Simulation summary

AgCd [Pm-3m, No. 221] by PBE+D3(BJ) → density of states within about 0.2 eV of the Fermi level 0.246 states/eV per atom, mean Fermi velocity 14.93 10⁵ m/s, shear modulus (Hill average) 21.57 GPa, Young's modulus (Hill average) 60.02 GPa, elastic constant C11 95.57 GPa, elastic constant C12 90.28 GPa
Tl2AgTiF6 [Fm-3m] by LDA (remark: doubtful) → density of states within about 0.2 eV of the Fermi level 0.687 states/eV per atom
IrPtS2Te2 [Cm, No. 8], under biaxial strain of +1.5% in the (001) plane by LDA → density of states within about 0.2 eV of the Fermi level 0.291 states/eV per atom, energy relative to the unstrained cell 3.309 meV/atom, mean in-plane stress, positive in tension 1.701 GPa
TiTaSi4 [F222, No. 22], -2.4% [100] uniaxial strain by PBEsol → density of states within about 0.2 eV of the Fermi level 0.281 states/eV per atom
CaTi3O6 [P4/mmm], on the lattice of BaTi3O6 by PBEsol → density of states within about 0.2 eV of the Fermi level 0.446 states/eV per atom, spin polarisation near the Fermi level 74.15 %, largest spin moment on one atom 1.488 μB
IrPt2 [Immm, No. 71], under biaxial strain of +3% in the (001) plane by PBE (remark: doubtful: the average over energy may be far from the value at the Fermi level itself, and can even change the other way) → density of states within about 0.2 eV of the Fermi level 1.767 states/eV per atom
BaNaAl8 [C2/m, No. 12], at the lattice parameters of BaSrAl8 by AM05 (remark: doubtful) → density of states within about 0.2 eV of the Fermi level 0.281 states/eV per atom
LaO [Fm-3m, No. 225], at the lattice parameters of CeO by PBEsol (remark: doubtful) → density of states within about 0.2 eV of the Fermi level 0.430 states/eV per atom
LaSn3 [Pm-3m, No. 221], at the lattice parameters of LaPb3 by PBEsol (remark: doubtful) → density of states within about 0.2 eV of the Fermi level 0.612 states/eV per atom, mean Fermi velocity 5.560 10⁵ m/s
Cu [Im-3m], at 9 GPa by PBE → density of states within about 0.2 eV of the Fermi level 0.303 states/eV per atom, mean Fermi velocity 10.95 10⁵ m/s, enthalpy relative to the hcp structure 29.50 meV/atom
GaAlNSb [Pmm2, No. 25] by PBE+D3(BJ) → density of states within about 0.2 eV of the Fermi level 0.299 states/eV per atom, mean Fermi velocity 7.625 10⁵ m/s
Ag2CuSn [Pmm2, No. 25] by PBE → density of states within about 0.2 eV of the Fermi level 0.269 states/eV per atom
MnFeNi2 [Pmmm, No. 47] by PBEsol (remark: not the ground state) → density of states within about 0.2 eV of the Fermi level 1.258 states/eV per atom, mean Fermi velocity 2.236 10⁵ m/s, spin polarisation near the Fermi level 39.14 %, largest spin moment on one atom 2.280 μB
Ge3C [P3m1, No. 156], pressurized to 4 GPa by PBEsol+D3+SOC → density of states within about 0.2 eV of the Fermi level 0.173 states/eV per atom
Hf2CuAl3 [Cm, No. 8], under biaxial strain of -2% in the (001) plane by PBE → density of states within about 0.2 eV of the Fermi level 0.376 states/eV per atom
SrSn2Si2 [P-3m1], +2.25% uniaxial strain along [0001] by LDA (remark: doubtful) → density of states within about 0.2 eV of the Fermi level 0.267 states/eV per atom